{"formula": "β-Ga2O3", "sg": "C2/m", "case": "Ca on Ga's site next to Zr on Ga's site, charge +1, spin 1/2, on the Ga site with 6 O at a mean 2.00 Å and the Ga site with 6 O at a mean 2.00 Å, about C1 symmetry, nucleus: Ca with 6 O at 2.15 to 2.31 Å, part of the defect, 2.29 Å from the atom with the most spin", "xc": "hybrid DFT (HSE06)", "⁴³Ca quadrupolar coupling constant CQ [MHz]": -3.54, "asymmetry parameter η": 0.74, "Voronoi atomic spin population ρ [electrons]": -0.001, "l = 0 projected spin population in the atom's PAW sphere [electrons]": -0.001, "d-projected spin magnetization within the atom's PAW sphere [electrons]": -0.001}
{"formula": "amorphous ternary oxide containing indium and gallium in a mole ratio of 2 to 1", "case": "In atom (bonded to 6 O at 2.06 to 2.39 Å), defect-free, quenched sample 7", "xc": "DFT (r2SCAN)", "remark": "such values missed their lab check, which had only other elements; a learned potential made the glass; the sign means little, as η is near 1", "¹¹⁵In quadrupole coupling C_Q (eQV_zz/h) [MHz]": 264, "electric field gradient asymmetry parameter": 0.98}
{"formula": "amorphous indium gallium zinc oxide with an atomic ratio of In:Ga:Zn = 2:1:3", "case": "O atom (bonded to 2 In and 2 Zn at 1.98 to 2.21 Å), defect-free, quenched sample 6", "xc": "DFT (r2SCAN)", "remark": "such values missed their lab check; a learned potential made the glass", "¹⁷O quadrupole coupling constant (C_Q) [MHz]": 1.20, "electric field gradient asymmetry parameter": 0.59}
{"formula": "a-InGaZnO4 at a low density of 5.24 g/cm³", "case": "O atom (neighbours Ga at 1.89 Å (which has 4 O), In at 2.06 Å (4 O), In at 2.22 Å (6 O)), defect-free, quenched sample 1, 1 eV broadening, energy scale calibrated to ZnO's measured peak", "xc": "r2SCAN with half a core hole", "remark": "such values missed their lab check; a learned potential made the glass", "O K-edge onset energy (σ = 0.25 Mb) [eV]": 531.20, "centre of gravity of the oxygen K-edge X-ray absorption spectrum over 528–548 eV [eV]": 538.60, "O K-edge XAS peak position (1st of 3 peaks) [eV]": 533.7, "absorption peak position E_peak at the O K edge (peak 2 of 3) [eV]": 538.3, "position of the 3rd of 3 oxygen K-edge X-ray absorption peaks [eV]": 540.7}
{"formula": "reaction TiCpCl3(g) + 3 SiH3Cl(g) → TiSi2(s) + CpH(g) + SiCl2(g) + 2 H2(g) + 4 HCl(g)", "xc": "optB88-vdW//rev-vdW-DF2", "remark": "this method missed its lab check, putting depositions too far uphill", "ZPE-uncorrected reaction energy (electronic energies only) [eV]": 5.49, "free energy change of the reaction at 200 °C, 1 bar of each gas [eV]": 3.00, "free energy change of the reaction at 300 °C, 1 bar of each gas [eV]": 2.52, "free energy change of the reaction at 400 °C, 1 bar of each gas [eV]": 2.03}
{"formula": "the reaction SiHI3* → SiI3* + H* on Si-terminated ZrSi2(021) (axes c < a < b)", "xc": "r2SCAN+rVV10//rev-vdW-DF2", "remark": "not checked against measurements", "ΔE_rxn (species adsorbed separately) [eV]": -1.49}
{"formula": "product complex of the gas-phase protolysis YCp3 + HCOOH → Y(HCOO)Cp2 + CpH", "case": "singlet", "xc": "r2SCAN-D4//ωB97X-D3(BJ)", "remark": "not checked against measurements", "H − H(separated reactants) at 298 K [kJ mol⁻¹]": -117.4}
{"formula": "reaction HI* → H* + I* on Rh(111) precovered with 1.9 (Cp) per nm²", "case": "1.57 nm² cell", "xc": "harmonic transition-state theory on r2SCAN+rVV10//rev-vdW-DF2", "remark": "the same calculation in rev-vdW-DF2 missed its lab check on clean surfaces' barriers; the saddle is mainly another motion than the bond's breaking; the slab's lower magnetic state isn't used", "log10(kf/s⁻¹) at 200 °C": 12.3, "log10(kf/s⁻¹) at 300 °C": 12.4, "log10(kf/s⁻¹) at 400 °C": 12.4, "log10 of the reverse reaction rate per site in s⁻¹ at unit coverages and 300 °C": -7.0}